DFT results

Within r2SCAN+rVV10 shifted to the HSE06 gap, Ba5Ti2As6 (space group #55) is found to have a calculated onset above band gap of 0.47 eV, an onset of direct absorption at 10 per μm of 1.56 eV, a direct absorption at 589 nm of 19 per μm and an efficiency of an ideal solar cell 0.5 μm thick by direct absorption of 18.1 %.

PbZrO4 (space group I41md) was studied in r2SCAN shifted to the HSE06 gap, where its calculated onset above band gap equals 0.63 eV, its onset of direct absorption at 10 per μm equals 3.69 eV, its direct absorption at 589 nm equals 0.00 per μm and its efficiency of an ideal solar cell 0.5 μm thick by direct absorption equals 4.4 %.